Computed values

Ti4VAlTe2 (space group I4/mcm) by r2SCAN -> formation energy per atom -0.49 eV per atom
rhombohedral BiAlO3 (space group R3c) by r²SCAN+U -> formation energy per atom -2.35 eV per atom
rock-salt NpO (space group Fm-3m) by r2SCAN -> formation energy per atom -2.75 eV per atom
Cs2ZnMnF6 (space group Fm-3m) by r2SCAN -> formation energy per atom -2.87 eV per atom
Cs2ZnSiS4 (space group Imm2) by HSE06 -> formation energy per atom -1.19 eV per atom
UNiSi (space group Pnma) by r2SCAN -> formation energy per atom -0.53 eV per atom
MgV3O6 (space group P1) by r²SCAN+U -> formation energy per atom -2.61 eV per atom
KMn2AsTe (space group I4mm) by r²SCAN+rVV10 -> formation energy per atom -0.75 eV per atom
NaFeVO4 (space group I-4) by r²SCAN+rVV10 -> formation energy per atom -2.13 eV per atom
Rb3V2F9 (space group R3m) by r²SCAN+U -> formation energy per atom -3.16 eV per atom
CoPd5P (space group P4/mmm) by r2SCAN -> formation energy per atom -0.30 eV per atom
ordered CuBr0.5Cl0.5 (space group P4/nmm) by r²SCAN+rVV10 -> formation energy per atom -0.42 eV per atom